Crystal	Space group	Case	Functional	D(E) averaged from about 0.4 eV below to about 0.4 eV above E$_F$ [states/eV per atom]	Spin polarization around the Fermi energy [%]	Largest single-site spin moment (m$_{max}$) [μ_B]
NbGe$_2$	P3$_2$12	$\mathrm{Mn_{Nb}}$, substituted fraction x = 1/9	HSE	0.282	5.01	3.907